{"compound": "MgAlSi", "space_group": "Pnma", "method": "PBE", "formation energy from the elements [eV per atom]": -0.05}